## Rb2Al2P2O in C2/m
r2SCAN results
n(O 2p) per atom summed over filled states: 5.2
mean energy of the filled oxygen 2p states measured from the valence band edge: -3.93 eV